At the DFT (PBEsol) level, a (001) surface slab of Sc3Se (with a thickness of about 8 Å) shows a work function Φ of 3.24 eV.
At the DFT (PBEsol) level, VFe2Pt2 (C2/m) (remark: doubtful) shows a cell volume per atom of 13.2 Å³/atom.
At the r2SCAN meta-GGA level, ZrRh2 (Pnma, no. 62) (remark: doubtful: it includes the strain energy of another functional's geometry) shows a formation energy per atom of -0.79 eV atom⁻¹.
At the DFT-LDA level, a Ga dopant on a B site (Ga(B)) in CaB2SiO6 (R-3, no. 148) (Ga doping level: 25%) shows a theoretical largest E_g near the Fermi energy of 4.223 eV and a theoretical energy gap between occupied and unoccupied states of 4.223 eV.
According to r2SCAN meta-GGA, CaZnO2 (Pnma, no. 62) has a cell volume per atom of 12.0 Å³/atom.
At the HSE06 hybrid DFT level, a neutral missing Cs atom (Va(Cs)) (site 1 of 2) in Cs2NaVF6 (R-3m, no. 166) (simulation box of 40 atoms) shows a theoretical energy gap between occupied and unoccupied states of 0.030 eV, a M_tot per cell of 7 μ_B and a largest single-site spin moment (m_max) of 1.637 μ_B.
At the PET-OMAD-S (machine-learned potential) level, the (100) surface of HfNi7As2 (I4/mmm, no. 139) (3.7 Å thick film) shows a surface energy σ of 1.81 J/m^2.
According to r2SCAN meta-GGA, V2MnMo (P4/mmm, no. 123) has an electronic DOS in a window of about ±0.4 eV centered on the Fermi energy of 0.579 states/eV per atom.
At the r²SCAN+D3(BJ) level, a neutral missing S atom (V(S)) (site 1 of 6) in Nb2Pt3S6Se4 (P3m1, no. 156) (simulation box of 45 atoms) shows an average outward relaxation of the first-neighbor shell around the defect of 0.380 Å and a maximum host-atom displacement Δr_max of 0.417 Å.
According to HSE06 hybrid DFT, a Ni dopant on a Ru site (Ni(Ru)) in Sr2RuNbO6 (Fm-3m, no. 225) (site fraction 1/4) has a M_tot per cell of 6 μ_B and a largest single-site spin moment (m_max) of 1.705 μ_B.
At the HISS level, a Sr dopant on a Ti site (Sr(Ti)) in rutile (TiO2) (site fraction 1/16) shows a theoretical energy gap between occupied and unoccupied states of 0.669 eV and a largest single-site spin moment (m_max) of 0.809 μ_B.
At the BEEF-vdW level, the (10-10) surface of Sr2Zn6Ga3 (P-62m) (13.3 Å film) shows a theoretical band gap of 0.00 eV.
According to r2SCAN meta-GGA, a neutral C interstitial in UB2 (P6/mmm) (36-atom cell) has a maximum host-atom displacement Δr_max of 0.366 Å.
According to r2SCAN meta-GGA, the neutral Se self-interstitial (Se(i)) in CsKSeF6 (P312, no. 149) (simulation box of 27 atoms) has a maximum host-atom displacement Δr_max of 0.428 Å.
At the r2SCAN meta-GGA level, K5CuBi2 (R-3m, no. 166) shows a conduction-band effective mass of 0.16 m_e.
At the HSE12s level, the (010) surface of Co2AgCu2Al5 (Cm, no. 8) (4.0 Å thick film) shows an electronic DOS in a window of about ±0.2 eV centered on the Fermi energy of 0.427 states/eV per atom.
According to DFT (PBEsol), Fe2Pd6Cu (Fmmm, no. 69) has a B_0 of 188 GPa.
At the TM level, the (001) surface of ThCrS3 (Pnma, no. 62) (11.7 Å thick film) (remark: not the ground state) shows a largest single-site spin moment (m_max) of 3.268 μ_B.
According to r²SCAN+SOC, a Zn dopant on a Ga site (Zn(Ga)) in LaPd2Ga (R-3m, no. 166) (site fraction 1/8) (remark: doubtful: it includes the strain energy of another functional's geometry) has a ΔE_sub of 0.36 eV.
According to r²SCAN+D3(BJ), HfTi5Te18 (P1, no. 1) has an electronic DOS in a window of about ±0.4 eV centered on the Fermi energy of 0.328 states/eV per atom and a ΔE_mix vs. P21/m HfTe3 and P21/m TiTe3 of 2.979 meV atom⁻¹.
According to PBE0, Ag3AsS4 (Pmn21, no. 31) (remark: doubtful) has a theoretical largest E_g near the Fermi energy of 2.339 eV.
At the DFT (PBEsol) level, neutral antisite Ni on the P sublattice (Ni(P)) in UNi2P2 (I4/mmm, no. 139) (simulation box of 25 atoms) shows an electronic DOS in a window of about ±0.4 eV centered on the Fermi energy of 1.355 states/eV per atom, a spin polarization near E_F of 44.72 %, a M_tot per cell of 7.812 μ_B and a largest single-site spin moment (m_max) of 1.354 μ_B.
At the DFT (PBEsol) level, Cs2SrZn2Se4 (C2/m, no. 12) shows a cell volume per atom of 30.2 Å³/atom.
At the DFT (PBEsol) level, CaY2O4 (Fd-3m, no. 227) shows a formation energy per atom of -3.44 eV atom⁻¹.
In the lab, PdPb2 (I4/mcm) shows a band gap of 0 eV (C16, a metal, no gap). According to HISS, PdPb2 (I4/mcm, no. 140) has a theoretical band gap of 0.00 eV.
According to MACE-MPA-0 (machine-learned potential), ScPdIn2 (Cmcm, no. 63) has a formation energy per atom of -0.54 eV atom⁻¹.
According to DD-RSH-CAM, 3R-CuAlO2 has a theoretical largest E_g near the Fermi energy of 4.435 eV and a theoretical energy gap between occupied and unoccupied states of 4.435 eV.
At the DFT (PBEsol) level, a Bi dopant on a Sr site (Bi(Sr)) in RaSrBr4 (R-3m, no. 166) (site fraction 1/4) shows a ΔE_sub of 5.98 eV.
At the HSE06 hybrid DFT level, In3GaAl2As5P (Cm) shows a mean interatomic distance between arsenic and its 4 nearest neighbouring atoms of 2.541 Å and a mean interatomic distance between phosphorus and its 4 nearest neighbouring atoms of 2.499 Å.
According to r2SCAN meta-GGA, a neutral missing Ti atom (V(Ti)) in Ti2ZnSb3 (P-4m2, no. 115) (simulation box of 24 atoms) has an average outward relaxation of the first-neighbor shell around the defect of 0.026 Å and a maximum host-atom displacement Δr_max of 0.188 Å.
At the HSE06 hybrid DFT level, the (100) surface of Ag2CdSiTe4 (I-42m) (9.4 Å film) shows an ionisation energy of 5.65 eV.
According to DFT-LDA, BaSiO3 (R-3m, no. 166) has a theoretical largest E_g near the Fermi energy of 3.561 eV and a theoretical energy gap between occupied and unoccupied states of 3.561 eV.